First-principles data

We ran DFT (r2SCAN) on the (100) face of potassium ruthenium oxide (KRuO4) (I4_1/a, tetragonal) (8.5 Å thick layer) and found that its surface energy per unit area is 0.3 J m⁻².
We ran DFT (r2SCAN) on Mo substituting for Mg in MgC2 (P42/mnm) (1 in 16) (remark: doubtful) and found that its maximum site-projected spin moment is 1.218 μ_B.
When the (001) face of Mg5Pd6Sn intermetallic (P2/m, monoclinic) (13.2 Å thick layer) is calculated with HSE03 (remark: doubtful: it includes the strain energy of another functional's geometry), the surface energy per unit area is 1.2 J m⁻².
When substitutional vanadium on the titanium site in TiTa2Nb5 intermetallic (I4/mmm, tetragonal) (on 1 of 4 sublattice sites) is calculated with DFT (r2SCAN), the a is 4.657 Å, the unit cell dimension c is 13.13 Å, the mean distance between the dopant and its 8 nearest neighbours is 2.797 Å and the relative variation of the volume per atom is -0.587 %.
We ran DFT (LDA) on a neutral lanthanum-on-barium antisite defect in barium lanthanum tantalum oxide (Ba2LaTaO6) (R-3, rhombohedral) (simulation box of 30 atoms) (remark: doubtful) and found that its net magnetic moment of the simulation cell (spin only) is 0.000 μ_B and its maximum site-projected spin moment is 0.000 μ_B.
We ran hybrid DFT (HSE06) on the (10-10) face of barium palladium germanide (BaPdGe2) (R-3m, rhombohedral) (12.4 Å thick layer) and found that its vacuum work function is 3.4 eV.
We ran WC on a neutral Al vacancy (4-fold site) in Sr2AuZn4Al3 (P-4m2) (40-atom cell, from the pure elements) (remark: doubtful: it includes the strain energy of another functional's geometry) and found that its E_form is 1.8 eV.
When a sheet of Hf2TaSe4Te2 (C2/m) (1 layer) is calculated with DFT (r2SCAN), the vacuum work function is 4.8 eV.
When Al3B5N5P3 (Cm) is calculated with r²SCAN+D3(BJ), the electron effective mass is 0.89 m₀.
When the (10-10) surface of Sc3Pt4In (R-3m) (5.3 Å film) is calculated with DFT-PBEsol, the surface energy per unit area is 1.5 J m⁻².
We ran mBEEF on the (110) face of ScCoPdAl intermetallic (F-43m, cubic) (4.3 Å thick layer) (remark: doubtful) and found that its vacuum work function is 3.7 eV.
We ran BEEF-vdW on substitutional aluminum on the silicon site (site 4 of 5) in tin silicide (SnSi9) (Cm, monoclinic) (on 1 of 45 sublattice sites) (remark: doubtful: it includes the strain energy of another functional's geometry) and found that its substitutional energy is 0.6 eV.
We ran hybrid DFT (HSE06) on a neutral boron self-interstitial in CrBO4 (I-4, tetragonal) (simulation box of 30 atoms) and found that its calculated HOMO-LUMO gap is 1.320 eV, its net magnetic moment of the simulation cell (spin only) is 8 μ_B and its maximum site-projected spin moment is 2.946 μ_B.
When substitutional cobalt on the vanadium site in chromium vanadium sulfide (CrV2S4) (P-1, triclinic) (on 1 of 8 sublattice sites) is calculated with DFT (r2SCAN) (remark: doubtful: it includes the strain energy of another functional's geometry), the substitutional energy is 2.0 eV.
When substitutional zinc on the manganese site in V2CrMn intermetallic (P4/mmm, tetragonal) (on 1 of 8 sublattice sites) is calculated with DFT-PBEsol, the substitutional energy is 1.4 eV.
We ran PET-OMat-S (machine-learned potential) on Ta3Co4Ge2Si2 (Immm, orthorhombic) and found that its ΔHf is -0.5 eV per atom.